Simulation summary

ordered Sc0.5Al0.5N (P4/mmm), +4.5% shear deformation between [100] and [001]
functional: vdW-DF-C09
electron band mass: 0.21 m0

C15 CaAl2 (Fd-3m), at 1 GPa
functional: PBEsol+D3
density of states within about 0.2 eV of the Fermi energy: 0.445 states/eV per atom

ordered GaSe0.5S0.5 (P63mc), ε_[1-100] = -2%, uniaxial
functional: mBJ
harmonic average of the effective mass of holes over crystal directions: 0.485 m0

AlAs (aluminium arsenide), +1.6% (110) biaxial strain, out-of-plane dimension fixed
functional: GW (G₀W₀@PBEsol)
computed E_g (direct): 2.561 eV
lab value: unstrained AlAs (zincblende, F-43m): smallest direct gap = 3.14 eV (300 K, transmission)